Calculated properties

zirconium diphosphide (Pnma) by r2SCAN -> formation enthalpy -1.1 eV/atom
TiTc (Pm-3m) by PBE -> formation enthalpy -0.5 eV/atom